Computed values

1. low-density amorphous InGaZnO4 (5.53 g/cm³), Zn atom (bonded to 4 O; 3.58 Å from the defect) at interstitial H (charge -1; as a hydroxyl; nearest metals Zn at 2.5 Å, Zn at 2.5 Å, In at 2.6 Å, Ga at 2.7 Å and Ga at 2.9 Å): LAK on r2SCAN geometries (remark: such values missed their lab check; a learned potential made the glass; metals trap two of the electrons, and in HSE06 such forms are almost never as stable as charge +1; the sign means little, as η is near 1) ⁶⁷Zn NMR quadrupolar coupling parameter C_Q 18.3 MHz